{"formula": "TiSi (titanium monosilicide)", "sg": "#62", "case": "interstitial He (He(i)) diffusion, at the highest-energy transition state for diffusion along [010], He coordinated by 2 Ti and 2 Si", "xc": "r2SCAN", "Bader charge on He [e]": -0.16, "V_Bader(He) [Å3]": 4.1}
{"formula": "amorphous GeO2 network", "case": "one He atom, at one cell's bottleneck, in a ring of 8 Ge and 8 O atoms, centred 1.98 Å from the nearest atom of the undisturbed glass, closest contact He to O 2.28 Å, at the transition state", "xc": "r2SCAN+rVV10", "remark": "a learned potential made the glass", "Bader charge on He [e]": -0.02, "maximum atomic displacement of the glass [Å]": 0.37, "glass strain energy [eV]": 0.12}